First-principles data

HSE06 on r2SCAN+rVV10 geometries gives an unsupported 6-cation-layer Hf0.5Zr0.5O2 (100) slab cleaved from the antipolar Pbca phase (top and bottom each with 1 extra O as peroxide per 27 Å² cell, alternating atomic layers of Hf and Zr, (hkl) in the 10.0 × 5.2 × 5.1 Å setting) (remark: not checked against measurements; the bare film is only metastable) a peroxide formation energy per added O, referenced to the clean slab and O2 (negative = exothermic) of 0.259 eV and a Δ(E_vac − E_VBM) relative to the bare film (bulk VBM, mean of the two faces) of 0.01 eV.
PBEsol on r2SCAN+rVV10 geometries predicts that a self-supporting (011)-cut sheet of orthorhombic HfO2 (polar space group Pmn2_1, No. 31) made up of 5 layers of cations (O exchanged for NH on both surfaces at 2 per 43 Å² each, indexed to lattice parameters 3.4, 5.1 and 3.8 Å) (remark: not checked against measurements; includes the effect of the field from its faces' net charge; it may have no barrier to the lower form; rough, as the bare film leaves this phase; only metastable) has a surface functionalization energy per O replaced by NH (from the bare film, reactant NH3, byproduct H2O, negative if downhill) of 1.899 eV.